Formula  Space group  Method  net magnetization [μ_B/atom]
Co₂Sr₂O₅  Ima2, orthorhombic  revPBE  0.11